Q: What does harmonic transition-state theory on rev-vdW-DF2 give for SiHCl$_{3}$* dissociation to SiCl$_{3}$* + H* on the (110) face of Si-terminated Mo$_{3}$Si carrying 3.7 PF$_{3}$ per nm² (1.35 nm² cell) (remark: this method missed its lab check on clean surfaces' barriers; may be too fast, as any rise to the separated fragments isn't counted)?
A: The log₁₀ of the forward rate constant k$_{f}$ (s⁻¹) at 200 °C is 7.7, the log₁₀ of the forward rate constant k$_{f}$ (s⁻¹) at 300 °C is 8.4 and the log₁₀ of the forward rate constant k$_{f}$ (s⁻¹) at 400 °C is 8.9.

Task: estimate the PBEsol + Landauer transport result for Ti solute at the Σ9 (221)[1$\bar{1}$0] STGB in fcc Ir (substituting for Ir, 1.13 solute atoms per nm²) (remark: the same calculation in r2SCAN missed its lab check on pure metals' clean boundaries; may not be converged).
Answer: excess specific resistance relative to the clean boundary 0.068 fΩ m², AR 0.678 fΩ m², mean electron reflectance 57.3 % and areal Landauer conductance 0.8445 ×10¹⁵ S/m²